Calculated properties

At the GGA-PBE level, a V_N^0 center (site 1 of 4) in ScAl5N6 (R3) (24-atom supercell) (remark: doubtful: the moment doesn't fit the electron count, so bands are partly filled on this k-mesh) shows a net spin moment of the cell of 0.875 μB and a largest spin moment on one atom of 0.037 μB.

According to GGA-PBE, a Nb_Ti center (site 1 of 2) in Ti2Si3C5 (P3m1) (16.7% Nb doping) (remark: doubtful) has a net spin moment of the cell of 0.996 μB and a largest spin moment on one atom of 0.120 μB.

According to GGA-PBE, K substituting for Rb in Rb2NaFeF6 (Fm-3m) (1 in 8) has a net spin moment of the cell of 20 μB and a largest spin moment on one atom of 4.152 μB.

According to LDA, a Ga_P^0 center in ordered Al0.5Ga0.5P (P-4m2) (32-atom supercell) (remark: doubtful: the moment doesn't fit the electron count, so bands are partly filled on this k-mesh) has a net spin moment of the cell of 0.898 μB and a largest spin moment on one atom of 0.305 μB.

According to r2SCAN+D3(BJ), a V_C^0 center (next to 3 Hf and 1 Si) in HfSiC2 (Cmc21) (+1.5% biaxial strain in the (10-10) plane of the ordered structure, 32-atom supercell) (remark: doubtful: the moment doesn't fit the electron count, so bands are partly filled on this k-mesh) has a net spin moment of the cell of 1.125 μB and a largest spin moment on one atom of 0.067 μB.

At the GGA-PBEsol level, a V_Y^0 center in Y2ScAlO6 (R-3) (40-atom supercell) shows a net spin moment of the cell of 2.982 μB and a largest spin moment on one atom of 0.331 μB.

At the GGA-PBEsol level, a Si_i^0 center in Ge2Si5 (Imm2) (28-atom supercell) (remark: doubtful) shows a net spin moment of the cell of 0.236 μB and a largest spin moment on one atom of 0.025 μB.

According to PW91, an In_Ti center (site 2 of 3) in TiSiC2 (P3m1) (1/9 substitution) (remark: doubtful) has a net spin moment of the cell of 0.369 μB and a largest spin moment on one atom of 0.033 μB.

According to PBE+D3(BJ), a V_S^0 center (site 3 of 3) in ordered WS1.5Te0.5 (P3m1) (24-atom supercell) (remark: doubtful) has a net spin moment of the cell of 0.110 μB and a largest spin moment on one atom of 0.027 μB.

According to GGA-PBE, a Bi_Si center (next to 4 Si) in ordered Sn0.25Si0.75 (R3m) (16.7% Bi doping) (remark: doubtful) has a net spin moment of the cell of 0.234 μB and a largest spin moment on one atom of 0.100 μB.

According to LDA, a Te_Br center in RbSn2AsBr2 (P-6m2) (1/8 substitution) (remark: doubtful: the moment doesn't fit the electron count, so bands are partly filled on this k-mesh) has a net spin moment of the cell of 0.617 μB and a largest spin moment on one atom of 0.093 μB.

At the PBE+D3(BJ) level, a Fe_Ga center (site 7 of 8) in ordered GaSe0.625S0.375 (P3m1) (1/24 substitution) (remark: doubtful: the moment doesn't fit the electron count, so bands are partly filled on this k-mesh) shows a net spin moment of the cell of 4.125 μB and a largest spin moment on one atom of 3.110 μB.